With scalar-relativistic MP2, we obtain for a free pair of neutral chromium and silver atoms (for the lowest-energy unrestricted determinant found) (remark: unlike r2SCAN's) a net number of unpaired electrons at 1.1 Å of 1, a net number of unpaired electrons at 1.2 Å of 1 and a net number of unpaired electrons at 1.3 Å of 1.